When tetragonal Zn2SO [P-4m2, #115] is calculated with DFT (LDA) (remark: doubtful: it includes the strain energy of another functional's geometry), the energy of mixing from ZnO and ZnS in the F-43m structure is 102.6 meV/atom.